First-principles data

* trigonal AuCu2 (space group P-3m1, trigonal), -2% uniaxial strain along [0001]: EAM (force field) average volume per atom 13.1 Å3/atom
* SnSiO4 (space group P2), +0.75% uniaxial strain along [010]: HSE06@PBE calculated smallest direct gap 4.560 eV